1. YScN2 (P4/mmm, tetragonal), [001]–[110] shear strain: +1.8%: PBE0 calculated bandgap energy 1.67 eV
2. w-BN, -1.2% isotropic strain within the (0001) plane: hybrid DFT (HSE06) calculated bandgap energy 6.56 eV [experimental value: unstrained BN (phase not stated): band gap = 5.9 eV (298 K)]
3. ordered W0.25Mo0.75Se0.5Te1.5 (P3m1, trigonal): rev-vdW-DF2 calculated bandgap energy 0.20 eV
4. Cs2Ni3P2I2 (Fmm2, orthorhombic), under 1 GPa pressure: DFT (PBEsol) calculated bandgap energy 1.19 eV